Calculated properties

r2SCAN gives Ta at the Σ9 (114)[1-10] symmetric tilt grain boundary in fcc Ir (one solute atom per 1.25 nm²) (remark: this method missed its lab check) a segregation energy from a substitutional site in bulk Ir (negative if bound) (most stable site) of -0.58 eV.